Simulation summary

We ran DFT (r2SCAN) on Ru3Pt3Ga (P1, no. 1) and found that its heat of formation is -0.19 eV per atom.
When ZnNi2GeO5 (R-3m, no. 166) is calculated with r2SCAN+U, the heat of formation is -1.59 eV per atom.
When Co10Be11Al5 (P4/mmm, no. 123) is calculated with DFT-PBEsol, the heat of formation is -0.39 eV per atom.
When FeCo3 (P-6m2, no. 187) is calculated with OFR2, the heat of formation is 0.06 eV per atom.
When In2SiSe5 (P-1, no. 2) is calculated with r2SCAN+rVV10, the heat of formation is -0.54 eV per atom.
We ran r2SCAN+rVV10 on BiSc2O5 (P1, no. 1) and found that its heat of formation is -2.81 eV per atom.
We ran r2SCAN+rVV10 on Pb2TiO6 (Pbcn, no. 60) and found that its heat of formation is -1.79 eV per atom.
We ran r2SCAN+rVV10 on Ge3Se4 (P-3m1) and found that its heat of formation is -0.19 eV per atom.
When Zr2O3(CO3) (C2/m, no. 12) is calculated with r2SCAN+rVV10, the heat of formation is -2.87 eV per atom.
We ran r2SCAN+rVV10 on Hg3(BH4)2Te2 (C2, no. 5) and found that its heat of formation is 0.01 eV per atom.
We ran DFT (r2SCAN) on TaMoCrC (P4/nmm) and found that its heat of formation is -0.34 eV per atom.
When Sr3YGaN4 (P-1, no. 2) (no spin) is calculated with DFT (r2SCAN), the heat of formation is -0.99 eV per atom.
We ran r2SCAN+rVV10 on Nb3SbS6 (P63/mcm, no. 193) and found that its heat of formation is -1.06 eV per atom.
When Re2Ru3Ir7 (Amm2, no. 38) is calculated with DFT (r2SCAN), the heat of formation is -0.15 eV per atom.
When CsCl-type RuSi (Pm-3m) is calculated with DFT (r2SCAN), the heat of formation is -0.64 eV per atom. Experimentally, RuSi (phase not stated) has a formation enthalpy of -84.098 kJ/mol.
We ran hybrid DFT (HSE06) on Cu8Cr4Ge7O24 (P2/m) and found that its heat of formation is -1.46 eV per atom.
We ran DFT (r2SCAN) on Ga6Se (P-1, no. 2) and found that its heat of formation is -0.14 eV per atom.
We ran DFT (r2SCAN) on CrGe3 (P42/mnm) and found that its heat of formation is 0.23 eV per atom.
When Gd3O4 (Pnma, no. 62) is calculated with DFT (r2SCAN), the heat of formation is -3.48 eV per atom.
We ran r2SCAN+rVV10 on CaBi(AsO4)Cl2 (P-1, no. 2) and found that its heat of formation is -1.90 eV per atom.
We ran r2SCAN+rVV10 on AgAsSe3 (P21/c, no. 14) and found that its heat of formation is -0.09 eV per atom.
We ran DFT (r2SCAN) on Li4CaSeI4 (P3m1, no. 156) and found that its heat of formation is -1.54 eV per atom.
When Sr3Nb2O8 (R-3m, no. 166) is calculated with r2SCANh, the heat of formation is -3.15 eV per atom.
We ran DFT (r2SCAN) on Ga2HfO3 (P21/c) and found that its heat of formation is -2.44 eV per atom.
When SrMn2As2 (I4/mmm, no. 139) is calculated with r2SCANh, the heat of formation is -0.97 eV per atom.
When Ni3AgAs3 (Imma, no. 74) is calculated with r2SCAN+rVV10, the heat of formation is -0.23 eV per atom.
We ran DFT-PBEsol on Co3Cu5 (R-3m, no. 166) and found that its heat of formation is 0.04 eV per atom.
When BaLaMnF7 (Pna21, no. 33) is calculated with r2SCAN+U, the heat of formation is -3.95 eV per atom.
When TmAl3C3 (P63/mmc, no. 194) is calculated with DFT (r2SCAN), the heat of formation is -0.48 eV per atom.
We ran DFT (r2SCAN) on LaAu2InO4 (P-1, no. 2) and found that its heat of formation is -1.76 eV per atom.
When In7Si2 (P-3m1) is calculated with DFT (r2SCAN), the heat of formation is 0.01 eV per atom.
When Sc2OH4 (R3m, no. 160) is calculated with DFT (r2SCAN), the heat of formation is -1.30 eV per atom.